{"formula": "Hf2ZrRh", "sg": "P4/mmm", "case": "+1.6% uniaxial strain along [110], other dimensions held", "xc": "optB88-vdW", "electronic density of states near the Fermi level (within about 0.2 eV) [states/eV per atom]": 0.961, "average Fermi velocity [10⁵ m/s]": 3.452, "strain-induced change in total energy [meV/atom]": 3.296, "uniaxial stress σ (positive in tension) [GPa]": 3.142}
{"formula": "Hf2TiS5Se", "sg": "#8", "case": "uniaxial strain ε = +3% along [100]", "xc": "r²SCAN+D3(BJ)", "strain-induced change in total energy [meV/atom]": 1.584, "uniaxial stress σ (positive in tension) [GPa]": 0.720}
{"formula": "Zr2Te3SeCl4", "sg": "#8", "xc": "HSE06", "remark": "without LO-TO splitting", "ω_max(Γ) [cm^-1]": 287}
{"formula": "Hf3Si5", "sg": "P-62m", "xc": "MACE-MPA-0 (machine-learned potential)", "volume per atom [Å³/atom]": 16.6}